{"compound": "orthorhombic V2Pt3Pd", "space_group": "Pmm2, #25", "method": "PBEsol", "density of states within about 0.4 eV of the Fermi level [states/eV per atom]": 0.730, "shear modulus (Hill average) [GPa]": 123.1, "Young's modulus (Hill average) [GPa]": 319.7, "Poisson's ratio (Hill average)": 0.299, "longitudinal speed of sound in a polycrystal [km/s]": 5.244, "transverse speed of sound in a polycrystal [km/s]": 2.810}
{"compound": "Ga7N3Sb2As2", "space_group": "P1", "method": "PBEsol", "volume [Å³ per atom]": 18.1}
{"compound": "AlPS3Se", "space_group": "P1", "method": "PBEsol", "lowest optical phonon at the zone centre (negative if imaginary) [cm⁻¹]": 76.13, "mean electronic relative permittivity": 5.876, "long-wavelength refractive index (mean over directions)": 2.424}
{"compound": "Ba5Se4Te", "space_group": "Immm", "method": "HLE16", "mean electronic relative permittivity": 4.263, "long-wavelength refractive index (mean over directions)": 2.065}
{"compound": "Li2CrOCl5", "space_group": "Cm", "method": "PBEsol", "remark": "without LO-TO splitting", "highest zone-center phonon frequency [cm⁻¹]": 1078}
{"compound": "monoclinic ordered ZrTa0.5Nb0.5O4F", "space_group": "P2, #3", "system": "under biaxial strain of +1.5% in the (001) plane", "method": "HSE06", "volume [Å³ per atom]": 13.5}
{"compound": "half-Heusler TaIrGe", "method": "PBEsol", "mean electron effective mass [electron masses]": 0.26}
{"compound": "TiPtNi2", "space_group": "Cmcm", "method": "EAM (force field)", "remark": "without LO-TO splitting", "highest zone-center phonon frequency [cm⁻¹]": 315}